Q: What does optB88-vdW//r2SCAN+rVV10 give for the reaction O-H* + Ru(EtCp)2 → O-Ru(EtCp)* + EtCpH (Ru(EtCp)2 = bis(ethylcyclopentadienyl)ruthenium) at a full inhibitor layer of ethanol (bound by EtOH + OH* → C2H5O* + H2O; 5.4 per nm²), less one molecule per cell, on amorphous Al2O3 with 7.2 OH per nm² (1.11 nm² cell) (remark: not checked against measurements; one patch of a glass that a learned potential made; the slab has a lower form)?
A: The reaction energy with the products still adsorbed, referenced to the separated reactants is 1.24 eV and the energy of the separated products relative to the separated reactants is 1.83 eV.

Q: What does HSE06-D3(BJ)//r2SCAN+rVV10 give for the etch step (*Si)GeF3 + F(g) → *Si• + GeF4(g) (F• breaking the last Ge-Si back bond, from the Ge side; once the site has reacted with 2 F2) on Si0.5Ge0.5(100) (2×1) reconstruction with one F on each atom of the dimers (at a site where one Ge atom starts bonded to F at 1.70, F at 1.74, F at 1.75, Si at 2.38 Å, 1.22 nm² cell) (remark: not checked against measurements; one random arrangement of the alloy)?
A: The net reaction energy including product desorption, relative to the separated reactants is -2.75 eV.

Task: estimate the optB88-vdW//rev-vdW-DF2 result for RuF* → Ru* + F* on I-precovered Ru(0001) (5.9 I/nm²) (1.02 nm² cell) (remark: this method puts whole depositions too far uphill).
Answer: ΔEr (each adsorbed species calculated separately) -0.02 eV

Q: What does r2SCAN on r2SCAN+rVV10 geometries give for the reaction Ta-O + H2O → Ta-OH + H-O of one molecule with one Ta-O bond in amorphous Ta2O5 (at one 2.05 Å bond picked as typical, with the attacked Ta bonded to 6 O, and the leaving O to 3 Ta at angles of 108° and 124° to the bond) (remark: the same calculation in r2SCAN+rVV10 missed its lab check on reaction energies; a learned potential made the glass; other bonds change too; the search is unsure in glasses with a metal; the attacked bond doesn't fully break)?
A: The energy change on reaction, starting from the free gas and the gas-free glass (negative when favoured) is 0.17 eV.